Simulation summary

With r2SCAN meta-GGA, we obtain for an In atom (bonded to 5 O; 3.13 Å from the defect) at interstitial H (charge -1; as H on metal; nearest metals In at 1.7 Å, Ga at 2.4 Å, In at 2.6 Å, In at 3.1 Å and In at 3.2 Å) in InGaZnO4 (amorphous) (remark: not checked against measurements; a learned potential made the glass; usually not the lowest form at this charge; without the cell's charged background, about 0.2 eV higher per unit of positive charge; with the core hole its sign may differ) an initial-state In 1s binding-energy shift (relative to its element's mean in the defect-free film) of 0.23 eV and an initial-state In 1s binding-energy shift (relative to the same atom without the defect) of -0.24 eV.
With r2SCAN meta-GGA, we obtain for an In atom (neighbours O at 2.10, 2.15, 2.19, 2.38 and 2.56 Å; H at 1.90 Å; nearest metal In at 3.02 Å; 1.9 Å from the defect) at interstitial H (charge -1; as H on metal; nearest metals In at 1.9 Å, In at 2.0 Å, Ga at 3.2 Å, Ga at 3.3 Å and In at 3.3 Å) in amorphous InGaZnO_x (In/Ga/Zn molar ratio 2/1/1) (remark: not checked against measurements; a learned potential made the glass; usually not the lowest form at this charge; without the cell's charged background, about 0.2 eV higher per unit of positive charge; with the core hole its sign may differ) an initial-state In 1s binding-energy shift (relative to its element's mean in the defect-free film) of 0.39 eV and an initial-state In 1s binding-energy shift (relative to the same atom without the defect) of -0.10 eV.
With r2SCAN meta-GGA, we obtain for an In atom (bonded to 6 O; 3.35 Å from the defect) at interstitial H (charge -1; as H on metal; nearest metals In at 1.8 Å, In at 1.9 Å, Ga at 3.1 Å, Ga at 3.3 Å and In at 3.3 Å) in amorphous InGaZnO_x (In/Ga/Zn molar ratio 10/1/1) (remark: not checked against measurements; a learned potential made the glass; usually not the lowest form at this charge; includes a lasting rearrangement of the glass; without the cell's charged background, about 0.2 eV higher per unit of positive charge; with the core hole its sign may differ) an initial-state In 1s binding-energy shift (relative to its element's mean in the defect-free film) of 0.36 eV and an initial-state In 1s binding-energy shift (relative to the same atom without the defect) of -0.30 eV.
Calculations on an In atom (neighbours O at 2.12, 2.14, 2.19, 2.20, 2.23 and 2.25 Å; nearest metal Zn at 3.17 Å) in amorphous InGaZnO_x (In/Ga/Zn molar ratio 4/2/3) (sample 1, generated by quenching, no defect introduced) with r2SCAN meta-GGA (remark: not checked against measurements; a learned potential made the glass) yield an initial-state In 1s binding-energy shift (relative to its element's mean in the defect-free film) of -0.47 eV.
Calculations on an In atom (bonded to 5 O; 2.84 Å from the defect) at interstitial H (charge -1; as a hydroxyl; nearest metals In at 2.6 Å, In at 2.7 Å, In at 2.7 Å, In at 2.8 Å and In at 2.9 Å) in In2O3 (amorphous) with r2SCAN meta-GGA (remark: not checked against measurements; a learned potential made the glass; it may ionize in a larger cell; metals trap two of the electrons, and in HSE06 such forms are almost never as stable as charge +1; without the cell's charged background, about 0.2 eV higher per unit of positive charge; with the core hole its sign may differ) yield an initial-state In 1s binding-energy shift (relative to its element's mean in the defect-free film) of 0.37 eV and an initial-state In 1s binding-energy shift (relative to the same atom without the defect) of 0.06 eV.
With r2SCAN meta-GGA, we obtain for an In atom (bonded to 5 O; to 6 O without the defect; 3.69 Å from the defect) at an O vacancy (charge 0; the missing O was bonded to 2 In and 1 Ga; nearest metals Ga at 1.6 Å, In at 2.2 Å, In at 2.6 Å, Ga at 3.0 Å and In at 3.6 Å) in a-InGaO (In:Ga = 3:1) (remark: not checked against measurements; a learned potential made the glass; with the core hole its sign may differ) an initial-state In 1s binding-energy shift (relative to its element's mean in the defect-free film) of 0.10 eV and an initial-state In 1s binding-energy shift (relative to the same atom without the defect) of -0.10 eV.
Calculations on an In atom (bonded to 5 O; 3.94 Å from the defect) at an O vacancy (charge 0; the missing O was bonded to 1 In and 3 Zn; nearest metals Zn at 1.4 Å, Zn at 1.8 Å, Zn at 1.9 Å, In at 2.3 Å and Zn at 3.0 Å) in a-InZnO (In:Zn = 1:1) with r2SCAN meta-GGA (remark: not checked against measurements; a learned potential made the glass; with the core hole its sign may differ) yield an initial-state In 1s binding-energy shift (relative to its element's mean in the defect-free film) of 0.07 eV and an initial-state In 1s binding-energy shift (relative to the same atom without the defect) of 0.04 eV.
With r2SCAN meta-GGA, we obtain for an In atom (bonded to 6 O; 3.93 Å from the defect) at interstitial H (charge +1; as a hydroxyl; nearest metals Ga at 2.4 Å, In at 2.7 Å, In at 2.7 Å, Ga at 2.9 Å and Ga at 3.1 Å) in amorphous In-Ga-Zn oxide (In:Ga:Zn = 4:1:1) (remark: not checked against measurements; a learned potential made the glass; without the cell's charged background, about 0.2 eV higher per unit of positive charge; with the core hole its sign may differ) an initial-state In 1s binding-energy shift (relative to its element's mean in the defect-free film) of -0.14 eV and an initial-state In 1s binding-energy shift (relative to the same atom without the defect) of 0.05 eV.